Simulation summary

r2SCAN+U predicts that Tl2Mn2O7 (space group Fd-3m) has a valence band edge splitting ΔE_v between spin channels of 0.18 eV and a conduction band edge splitting ΔE_c between spin channels of 1.19 eV.